With r²SCAN, we obtain for the (110) facet of tetragonal Sc$_{3}$Zn$_{2}$Ga intermetallic [P4/mmm, No. 123] (9.3 Å thick) an electronic density of states near the Fermi level (within about 0.2 eV) of 1.000 states/eV per atom.
With r²SCAN, we obtain for the (001) surface of Hf2Mo2C3 [C2/m] (5.2 Å film) a ⟨d$_{NN}$⟩ of 2.091 Å, a slab thickness between the outermost nuclei of 3.335 Å and a minimum nearest-neighbour distance of 1.968 Å.
Calculations on the (010) surface of V4Cr3 [Cm] (5.8 Å film) with MS-PBEl (remark: doubtful: it includes the strain energy of another functional's geometry) yield a specific surface energy of 3.29 J m-2.
With GGA-PBEsol, we obtain for the (11$\bar{2}$0) facet of trigonal sodium lithium zinc telluride (NaLiZnTe$_{2}$) [P3m1, No. 156] (8.8 Å thick) a conduction band minimum below the vacuum level of 3.10 eV.